DFT results

Compound, Case, Functional, Minimum Ni–Ni distance within the cluster [Å], Nearest-neighbor distance to a surface O atom [Å], net Bader charge of the cluster [e], Total Hirshfeld spin moment of the cluster [μB], Cluster–substrate binding energy excluding the relaxation of the detached cluster (positive = bound) [eV]
a 4-atom Ni cluster on bare α-Al2O3(0001), lowest heaped or upright form, r²SCAN+rVV10, 2.29, 1.94, 0.01, 2.2, 4.48